DFT results

With DD-PBE0 on HSE06 geometries, we obtain for the F–Mg complex (F_O–Mg_In) in bixbyite diindium trioxide (charge +1, spin 1/2, on the In site with 6 O at a mean 2.18 Å, about C1 symmetry, nucleus: In with 6 O at 2.13 to 2.30 Å, 4.83 Å from the atom with the most spin) (remark: the isotropic part lacks core polarization) a ¹¹⁵In isotropic hyperfine constant of -41.9 MHz and a b(¹¹⁵In) (A∥ = a + 2b) of 1.31 MHz.
Calculations on P substituting for O in InGaZnO₄ (indium gallium zinc oxide) in P2/m (Ga and Zn ordered in rows, charge +2, spin 1/2, on the O site with 2 Ga and 2 Zn at a mean 2.03 Å, about C1 symmetry, nucleus: In with 6 O at 2.06 to 2.38 Å, 3.06 Å from the atom with the most spin) with HSE06 hybrid DFT (remark: this charge is never the stable one; the isotropic part lacks core polarization) yield a ¹¹⁵In isotropic hyperfine constant of 78.4 MHz and a b(¹¹⁵In) (A∥ = a + 2b) of 5.68 MHz.
Calculations on a P interstitial in InP (indium monophosphide) (charge 0, spin 1/2, about Cs symmetry, nucleus: In with 5 P at 2.53 to 2.93 Å, 2.93 Å from the atom with the most spin, mean of 2 alike) with HSE06 hybrid DFT (remark: the isotropic part lacks core polarization) yield a ¹¹⁵In isotropic hyperfine constant of -37.3 MHz and a b(¹¹⁵In) (A∥ = a + 2b) of -5.96 MHz.